Within r²SCAN+rVV10, a (201)-oriented surface of HoErB₈ in Cmmm, No. 65 is found to have a work function of 3.35 eV.
Within rev-vdW-DF2, a (001)-oriented surface of InBi (indium monobismuthide) in P4/nmm, No. 129 is found to have a work function of 4.49 eV.
Within r²SCAN, a (111)-oriented surface of CsCl-type CaPd in Pm-3m, No. 221 is found to have a work function of 3.10 eV.
A (201)-oriented surface of CuIrTe₄ in P2₁/c, No. 14 was studied in r²SCAN+rVV10, where its work function equals 4.99 eV.
Within r²SCAN, a (111)-oriented surface of Ta₃Co₂₀B₆ in Fm-3m, No. 225 is found to have a work function of 4.64 eV.
Within r²SCAN, the (411) surface of Pt8Pb in I4/mmm is found to have a work function of 5.08 eV.
Within r²SCAN, a (112)-oriented surface of MoPt₅Si in P4/mmm, No. 123 is found to have a work function of 5.29 eV.
The (11-21) surface of ScPb2 in P6222 was studied in r²SCAN, where its work function equals 3.74 eV.
Within r²SCAN, a (041)-oriented surface of Fe₂SiB₂ in Cmmm, No. 65 is found to have a work function of 4.69 eV.
The (331) surface of Pd6In2B in Fm-3m was studied in r²SCAN, where its work function equals 4.49 eV.
A (10-10)-oriented surface of Zr₃₂O₉N₂₇ in P31m, No. 157 was studied in r²SCAN, where its work function equals 2.80 eV.
Within r²SCAN, a (010)-oriented surface of AcNi₂As₂ in Pnma, No. 62 (non-spin-polarized) is found to have a work function of 3.82 eV.
Within GGA-PBEsol, a (102)-oriented surface of PaV₂Si₂C in P4/mmm, No. 123 is found to have a work function of 3.79 eV.
Within r²SCAN, a (111)-oriented surface of ZrGa₂Al in P4/mmm, No. 123 is found to have a work function of 4.29 eV.
Within r²SCAN, the (10-10) surface of V3Ga2C2 in P63/mmc is found to have a work function of 4.26 eV.
A (110)-oriented surface of Eu₃GaO in Pm-3m, No. 221 was studied in r²SCAN, where its work function equals 2.41 eV.
Within r²SCAN, a (010)-oriented surface of Sc₄AlN₃ in Pmmn, No. 59 is found to have a work function of 3.02 eV.
A (230)-oriented surface of Hf₂ZrGe₃ in Pnma, No. 62 was studied in r²SCAN, where its work function equals 4.16 eV.
A (023)-oriented surface of Zr₄AlC₂ in Cmcm, No. 63 was studied in r²SCAN, where its work function equals 3.55 eV.
Within r²SCAN, the (11-2) surface of Sc2Fe2RuAl in C2/m is found to have a work function of 3.77 eV.
Within r²SCAN, the (211) surface of B2 MgAu in Pm-3m is found to have a work function of 3.95 eV.
A (111)-oriented surface of LiPdAl₂ in Fm-3m, No. 225 was studied in r²SCAN, where its work function equals 3.37 eV.
Within r²SCAN, a (331)-oriented surface of fluorite-type platinum dialuminide in Fm-3m, No. 225 is found to have a work function of 4.45 eV.
Within r²SCAN, a (20-25)-oriented surface of Hf₂W₃Re in R-3m, No. 166 is found to have a work function of 3.93 eV.
Within r²SCAN, a (101)-oriented surface of Mn₂FeRh₄Sb in I4₁/amd, No. 141 is found to have a work function of 4.32 eV.
Within r²SCAN, a (10-10)-oriented surface of Sc₂GaTe in P6₃/mmc, No. 194 is found to have a work function of 4.14 eV.
Within r²SCAN, the (001) surface of Na2CoCuAl4Si2 in I4/mmm is found to have a work function of 2.58 eV.
Within r²SCAN, a (10-10)-oriented surface of HfTiN₂ in P6₃/mmc, No. 194 is found to have a work function of 2.97 eV.
A (11-20)-oriented surface of Mn₇Ni₈Al₅ in R3m, No. 160 was studied in r²SCAN, where its work function equals 4.63 eV.
A (201)-oriented surface of CuH₂S₄ in C2/m, No. 12 was studied in r²SCAN+rVV10, where its work function equals 5.20 eV.
A (0001)-oriented surface of Ga₂Al₇ in R-3m, No. 166 was studied in r²SCAN, where its work function equals 4.24 eV.
A (110)-oriented surface of Ta₂ReFeAl₂ in Cmcm, No. 63 was studied in r²SCAN, where its work function equals 4.10 eV.